DFT results

[DFT-PBEsol] O3PbSn2(010) surface (#11), film 3.9 angstroms in thickness: E_vac − E_CBM = 3.4 eV
[r2SCAN+rVV10] ordered WS0.5Se1.5 (#31), free-standing 2D crystal, 2-layer stack (remark: doubtful): E_vac − E_CBM = 4.2 eV
[DFT (LDA)] CdO4Sn3 (#38), free-standing 2D crystal, thickness 1 layer (remark: doubtful): E_vac − E_CBM = 3.4 eV
[optB88-vdW] Ga2SeS (P3m1), sheet, 3 layers (remark: doubtful): E_vac − E_CBM = 4.2 eV